DFT results

m-HfO2, W–vacancy defect pair (W_Hf–V_O), charge +2, spin 1, on the O site with 3 Hf at a mean 2.08 Å, about C1 symmetry, nucleus: W with 6 O at 1.93 to 2.23 Å, part of the defect and with the most spin by PBEsol on HSE06 geometries (remark: transition-metal guests' couplings missed their lab check; much of the isotropic part may be the PAW potential's error; the PAW potential made test molecules' isotropic parts too large; the orbital term is left out, and may be large; the isotropic part lacks core polarization) => A_iso(¹⁸³W) -2.59 MHz